H-covered GaN(0001)-(2×2) surface with N adatoms, reaction Zn(C2H5)2(g) + H* → ZnC2H5* + C2H6(g) (exchange with a surface group; the molecule's C atom bonds to the surface group's H atom, and the rest of the molecule stays on the surface) at a surface N adatom, 1.05 nm² cell
functional: rev-vdW-DF2//r²SCAN+rVV10
remark: not checked against measurements; a lower path may exist
activation barrier relative to the adsorbed state: 1.45 eV
ΔETS with reactants at infinite separation as reference: 0.95 eV
reverse activation energy from the adsorbed products: 2.06 eV
energetic span of the reaction path, desorption included (largest rise from any state to a later one): 1.45 eV

elementary step SiH2I2(ads) → SiHI2(ads) + H(ads) on PF3-precovered (2.9 nm⁻²) δ-Ni2Si(100) with Ni termination, indexed in the b < a < c setting, 1.05 nm² cell
functional: rev-vdW-DF2
remark: this method missed its lab check on clean surfaces' barriers; the layer rearranges into a higher form than its reference, and a lower one may exist; a pose with a barely broken bond is lower; an adsorbate has partly split; an adsorbed state may be short-lived; it may split as it lands
forward activation barrier from the adsorbed reactant: 0.09 eV